Compound & Method & Remark & Result \\
\hline
GaAs/In0.25Al0.375Ga0.375As0.4375P0.5625 on GaAs(001) & HSE06 with spin–orbit coupling & - & conduction-band edge of the second layer above that of the first layer 0.301 eV; valence-band edge of the first layer above that of the second layer 0.441 eV; computed bandgap of the first layer 1.30 eV; computed bandgap of the second layer 2.05 eV \\
Si0.875Ge0.125/Si0.6875Ge0.28125Sn0.03125 on Ge(001) & HSE06 with spin–orbit coupling & - & conduction-band edge of the second layer above that of the first layer 0.206 eV; valence-band edge of the first layer above that of the second layer -0.0793 eV; computed bandgap of the first layer 0.494 eV; computed bandgap of the second layer 0.620 eV \\
Ge$_{0.90625}$Sn$_{0.09375}$/Si$_{0.4375}$Ge$_{0.4375}$Sn$_{0.125}$ interface, coherently strained to (110)-oriented Ge & HSE06 with spin–orbit coupling & - & conduction-band edge of the second layer above that of the first layer 0.0365 eV; valence-band edge of the first layer above that of the second layer 0.344 eV; computed bandgap of the first layer 0.364 eV; computed bandgap of the second layer 0.744 eV \\
In$_{0.4375}$Ga$_{0.5625}$As$_{0.5625}$P$_{0.4375}$/Al$_{0.5}$Ga$_{0.5}$As interface, coherently strained to (001)-oriented In$_{0.4375}$Ga$_{0.5625}$As$_{0.5625}$P$_{0.4375}$ & HSE06 with spin–orbit coupling & - & conduction-band edge of the second layer above that of the first layer 0.505 eV; valence-band edge of the first layer above that of the second layer 0.0549 eV; computed bandgap of the first layer 1.22 eV; computed bandgap of the second layer 1.78 eV \\
In$_{0.25}$Ga$_{0.75}$As/In$_{0.9375}$Ga$_{0.0625}$As$_{0.8125}$P$_{0.1875}$ interface, coherently strained to (001)-oriented InP & HSE06 with spin–orbit coupling & - & conduction-band edge of the second layer above that of the first layer -0.138 eV; valence-band edge of the first layer above that of the second layer 0.0532 eV; computed bandgap of the first layer 0.609 eV; computed bandgap of the second layer 0.523 eV \\
ZnS/ZnSe on ZnS0.5Se0.5(001) & HSE06 with spin–orbit coupling & - & conduction-band edge of the second layer above that of the first layer -0.194 eV; valence-band edge of the first layer above that of the second layer -0.661 eV; computed bandgap of the first layer 3.18 eV; computed bandgap of the second layer 2.33 eV \\
Si$_{0.15625}$Ge$_{0.78125}$Sn$_{0.0625}$/germanium interface, coherently strained to (110)-oriented Si$_{0.875}$Sn$_{0.125}$ & HSE06 with spin–orbit coupling & - & conduction-band edge of the second layer above that of the first layer 0.0205 eV; valence-band edge of the first layer above that of the second layer -0.0189 eV; computed bandgap of the first layer 0.600 eV; computed bandgap of the second layer 0.602 eV \\
PbHf$_{0.75}$Ti$_{0.25}$O$_3$/potassium niobate interface, coherently strained to (001)-oriented PbHf$_{0.75}$Ti$_{0.25}$O$_3$ & a dielectric-dependent hybrid with spin–orbit coupling & this method failed a lab check: barrier for electrons & conduction-band edge of the second layer above that of the first layer -1.31 eV \\
gallium arsenide/magnesium selenide interface, coherently strained to (110)-oriented In$_{0.32}$Ga$_{0.68}$As & HSE06 with spin–orbit coupling & this method failed a lab check: barrier for electrons & conduction-band edge of the second layer above that of the first layer 0.765 eV \\
MgS$_{0.4375}$Se$_{0.5625}$/Hg$_{0.3125}$Zn$_{0.6875}$Se interface, coherently strained to (001)-oriented GaAs & HSE06 with spin–orbit coupling & - & conduction-band edge of the second layer above that of the first layer -1.25 eV; valence-band edge of the first layer above that of the second layer -1.22 eV; computed bandgap of the first layer 3.72 eV; computed bandgap of the second layer 1.26 eV \\
Si0.125Ge0.875/Ge on Si0.625Ge0.375(110) & HSE06 with spin–orbit coupling & - & conduction-band edge of the second layer above that of the first layer -0.0179 eV; valence-band edge of the first layer above that of the second layer -0.135 eV; computed bandgap of the first layer 0.646 eV; computed bandgap of the second layer 0.493 eV \\
In0.75Al0.25As0.3125P0.125Sb0.5625/Hg0.3125Mg0.6875Se0.1875Te0.8125 on MgSe0.1875Te0.8125(110) & HSE06 with spin–orbit coupling & this method failed a lab check: barrier for electrons & conduction-band edge of the second layer above that of the first layer 0.559 eV \\